First-principles data

r2SCAN+rVV10 gives K4CdP2 (space group R-3m, #166) a V/N of 35.4 Å³/atom.